Calculated properties

HSE06 gives a phosphorus atom occupying a tellurium lattice site (site 3 of 3) in a sheet of Sb4STe5 (1 in 10) (remark: doubtful) a total spin magnetic moment of the cell of 0.500 Bohr magnetons and a largest on-site spin moment of 0.137 Bohr magnetons.
r²SCAN gives a manganese atom occupying a nickel lattice site in trirutile-type nickel tantalate (1 in 4) a total spin magnetic moment of the cell of 11 Bohr magnetons and a largest on-site spin moment of 4.276 Bohr magnetons.
LDA gives Cd substituting for Fe in CuFeI4 (C2) (1 in 6) a total spin magnetic moment of the cell of 4.006 Bohr magnetons and a largest on-site spin moment of 3.607 Bohr magnetons.
HSE06 predicts that F substituting for O (site 4 of 8) in LaAlTa2O8 (Cm) (12.5% F) (remark: doubtful) has a total spin magnetic moment of the cell of 0.333 Bohr magnetons and a largest on-site spin moment of 0.177 Bohr magnetons.
GGA-PBEsol predicts that a germanium atom occupying a phosphorus lattice site in H2MnPCO6 (C2/m) (1 in 4) has a total spin magnetic moment of the cell of 19 Bohr magnetons and a largest on-site spin moment of 4.171 Bohr magnetons.
GGA-PBEsol gives a chlorine atom occupying a polonium lattice site in CuFr5O2Po (P4/mmm) (1 in 4) (remark: doubtful: the moment doesn't fit the electron count, so bands are partly filled on this k-mesh) a total spin magnetic moment of the cell of 0.751 Bohr magnetons and a largest on-site spin moment of 0.005 Bohr magnetons.
GGA-PBEsol predicts that an iron atom occupying a nickel lattice site in NiMg4O5 (C2/m) (1 in 5) has a total spin magnetic moment of the cell of 12 Bohr magnetons and a largest on-site spin moment of 3.536 Bohr magnetons.
HLE16 predicts that Pb substituting for Cu in Cu2ZnBr4 (P-42m) (1 in 8) has a total spin magnetic moment of the cell of 1.004 Bohr magnetons and a largest on-site spin moment of 0.357 Bohr magnetons.
GGA-PBEsol predicts that a scandium atom occupying a barium lattice site (12-fold site) in Nb2SrBa3O9 (P-3m1) (1 in 9) (remark: doubtful: the moment doesn't fit the electron count, so bands are partly filled on this k-mesh) has a total spin magnetic moment of the cell of 0.778 Bohr magnetons and a largest on-site spin moment of 0.057 Bohr magnetons.
r²SCAN gives a beryllium atom occupying a silicon lattice site in tribarium silicate (Ba3SiO5) (I4/mcm) (1 in 4) a total spin magnetic moment of the cell of 2 Bohr magnetons and a largest on-site spin moment of 0.395 Bohr magnetons.
LDA+U gives a rhenium atom occupying a niobium lattice site in fergusonite gadolinium niobate (25% Re) a total spin magnetic moment of the cell of 30 Bohr magnetons and a largest on-site spin moment of 6.876 Bohr magnetons.
GGA-PBEsol predicts that an antimony atom occupying a titanium lattice site (site 2 of 3) in Ti3HfO8 (Cm) (1 in 9) has a total spin magnetic moment of the cell of 0.997 Bohr magnetons and a largest on-site spin moment of 0.081 Bohr magnetons.
LDA predicts that a potassium atom occupying a strontium lattice site in WCa2SrN4 (Pmn21) (1 in 4) has a total spin magnetic moment of the cell of 0.954 Bohr magnetons and a largest on-site spin moment of 0.093 Bohr magnetons.
r²SCAN predicts that a neutral Mg vacancy (site 1 of 2) in Ba2Mg2Sb3 (P-1) (28-atom cell) (remark: doubtful: the moment doesn't fit the electron count, so bands are partly filled on this k-mesh) has a total spin magnetic moment of the cell of 1.061 Bohr magnetons and a largest on-site spin moment of 0.217 Bohr magnetons.
SOGGA gives a bismuth atom occupying a tantalum lattice site (site 3 of 3) in V2Nb2Ta3N7 (P3m1) (16.7% Bi) (remark: doubtful) a total spin magnetic moment of the cell of 0.161 Bohr magnetons and a largest on-site spin moment of 0.036 Bohr magnetons.
rVV10 gives a nickel atom occupying a germanium lattice site in orthorhombic copper germanate (1 in 6) (remark: not the ground state) a total spin magnetic moment of the cell of 2 Bohr magnetons and a largest on-site spin moment of 1.505 Bohr magnetons.
HSE06 predicts that a neutral Fe-on-Ca antisite in Ca6FeN5 (P63/mcm) (24-atom cell) has a total spin magnetic moment of the cell of 10 Bohr magnetons and a largest on-site spin moment of 3.448 Bohr magnetons.
r2SCAN+D3(BJ) predicts that a zinc atom occupying a gallium lattice site (site 2 of 4) in Al4Ga4TeSe7 (P3m1) (1 in 16) (remark: doubtful: the moment doesn't fit the electron count, so bands are partly filled on this k-mesh) has a total spin magnetic moment of the cell of 0.775 Bohr magnetons and a largest on-site spin moment of 0.064 Bohr magnetons.
r²SCAN predicts that a cadmium atom occupying a silver lattice site in NbAgCs2S4 (P-1) (1 in 4) has a total spin magnetic moment of the cell of 1 Bohr magnetons and a largest on-site spin moment of 0.320 Bohr magnetons.
vdW-DF-cx gives a silver atom occupying a lithium lattice site in FeLa2LiO6 (R-3) (1 in 4) (remark: not the ground state) a total spin magnetic moment of the cell of 12 Bohr magnetons and a largest on-site spin moment of 2.317 Bohr magnetons.
LDA predicts that a neutral native tin interstitial in HfSn2SiO6 (R3) (40-atom cell) (remark: doubtful) has a total spin magnetic moment of the cell of 0.002 Bohr magnetons.
LDA predicts that a nitrogen atom occupying an oxygen lattice site in palladium(II) oxychloride (Pd2OCl2) (I41/amd) (25% N) (remark: doubtful) has a total spin magnetic moment of the cell of 0.000 Bohr magnetons and a largest on-site spin moment of 0.000 Bohr magnetons.
r²SCAN predicts that a neutral magnesium vacancy defect (site 2 of 2) in CdMg2O3 (Cc) (36-atom cell) has a total spin magnetic moment of the cell of 2 Bohr magnetons and a largest on-site spin moment of 0.506 Bohr magnetons.
r2SCAN+rVV10 gives a zinc atom occupying an aluminum lattice site in AlIn5N5As (P3m1) (1 in 4) (remark: doubtful: the moment doesn't fit the electron count, so bands are partly filled on this k-mesh) a total spin magnetic moment of the cell of 0.553 Bohr magnetons and a largest on-site spin moment of 0.029 Bohr magnetons.